Formula & Space group & Method & Remark & ΔH_mix relative to Pb3ZnSTe3 (Amm2) and Pb3ZnSSe3 (Amm2) [meV per atom] \\
\hline
Pb3ZnSTeSe2 & Amm2, no. 38 & PBEsol & doubtful: the cell and its end members may not have kept one structure & 28.96 \\
Pb3ZnSTe2Se & Pm, no. 6 & HSE12 & - & 11.83 \\